trigonal intermetallic Pd2Al3 in P-3m1, freestanding 1.17 nm (10-10) film, 10 atomic layers, symmetric Al termination; RPBE on rescaled r²SCAN geometries; density of states at the Fermi level 0.274 states/(eV atom)
insertion reaction SiBr4 + GeH2 → GeH2BrSiBr3 in the gas phase; ωB97X-D3(BJ); length of the reacting Si–Br bond in the first reactant 2.18 angstrom; Si–Br Mayer bond order in the first reactant (reacting bond) 1.26; Hirshfeld charge q_Si in reactant 1 0.25 e
H3O⁺-assisted hydrolysis of In(NH2)2(NH3)–NHIn(NH2)2(NH3) (a cluster mimicking InN) at the In–N bond in water, microsolvated by 3 additional H2O, c(etchant) = 1 mol/L, bond hydrolysis; ωB97M-V/SMD//B3LYP-D4 (remark: this method missed its lab check; the metal has fewer neighbors than in many solids, so may react far more easily than its film; the metal may hold too few waters; ωB97M-V's barriers on metals are below measured ones; forms with a further bridge, which can be much lower, were left out); gas-phase electronic energy term in the Gibbs free energy barrier ΔG‡ at 25 °C 54.9 kJ/mol; implicit solvation term in ΔG‡ (25 °C) 20.4 kJ/mol; zero-point component ΔE_ZPE of the Gibbs activation energy at 25 °C -2.1 kJ/mol; finite-temperature enthalpy correction to the Gibbs free energy barrier (without ZPVE) at 25 °C -3.3 kJ/mol; −TΔS‡ at 25 °C 7.9 kJ/mol
Cl-modified Cu(111) (18.2 Cl nm⁻² added to the bare surface), recoil ejection of CuCl from the surface, CuCl with its shared ligands kicked outward normal to the surface, its Cu bonded to 1 surface Cu and 3 surface Cl atoms, its Cl atoms making 2 bonds to surface Cu, Cu 1.75 Å under the uppermost atom, 0.66 nm², 0 K; PBEsol on r²SCAN geometries (remark: the same calculation in r2SCAN missed its lab check on differences between elements' cohesive energies); neutral CuCl removal energy at frozen geometry 3.77 eV
gas-phase ligand exchange Co(Me-amd)2 + Al(CH3)3 → Co(Me-amd)(CH3) + Al(Me-amd)(CH3)2, Me-amd: N,N'-dimethylacetamidinate; PBE0-D3(BJ)//ωB97X-D3(BJ) (remark: not checked against measurements); ΔH_rxn at 298 K -35.2 kJ/mol
bare (111)-oriented platinum surface, surface Pt atom (bonded to 9 Pt, and to F of the adsorbate; level with the adsorbate-free surface's top heavy atom; one of 2 alike) beside reacted ClF3 (split into ClF (on Pt) and 2 × F (on Pt)), coverage 0.94 × 10¹⁴ cm⁻²; RPBE ΔSCF on r²SCAN+rVV10 geometries (remark: its lab check passed, but had no case like this; other products may be lower); BE(Pt 4f7/2) relative to the Fermi edge with single-line experimental calibration 71.21 eV; ΔEB(Pt 4f7/2) relative to the substrate line 0.15 eV
scission of surface-bound Al(CH3)3I into surface-bound Al(CH3)2I and CH3 on Mo(111); r²SCAN+rVV10//rev-vdW-DF2 (remark: this method puts whole depositions too far uphill); reaction energy with each species adsorbed separately -1.83 eV
bare Co(0001), Br atom (bonded to Hf, and to Co of the surface; one of 2 alike) of intact adsorbed HfBr4, coverage 1.19 per nm²; r²SCAN on r²SCAN+rVV10 geometries; atoms-in-molecules (AIM) charge on Br in the ground state -0.58 e; atoms-in-molecules (AIM) charge on Br with the core vacancy present and its charge counted -0.01 e; increase in the adsorbate's Bader electron population with the core hole (an overestimate of the charge transfer) 0.64